Simulation summary

Crystal & Space group & Case & Functional & Result \\
\hline
AgRa2ReS5O & I4mm & - & OFR2 & electronic DOS in a window of about ±0.4 eV centered on the Fermi energy 0.637 states/eV per atom; energy of mixing ΔE$_{mix}$ (reference states: AgRa$_2$ReO$_6$ and AgRa$_2$ReS$_6$, both in space group Fm-3m) -14.52 meV/atom \\
FeRhPdZn & F-43m & neutral Zn vacancy, 32-atom cell & PBEsol & electronic DOS in a window of about ±0.4 eV centered on the Fermi energy 0.705 states/eV per atom; spin polarization around the Fermi energy -69.54 %; net spin magnetisation per cell 32.8 μB; largest local spin magnetic moment μ$_{spin}$ 3.250 μB \\
Hf2Ta2S5Se3 & P3m1 & - & LAK & electronic DOS in a window of about ±0.4 eV centered on the Fermi energy 0.324 states/eV per atom \\
W2TiMoSe8 & Pmm2 & - & rVV10 & electronic DOS in a window of about ±0.4 eV centered on the Fermi energy 0.375 states/eV per atom \\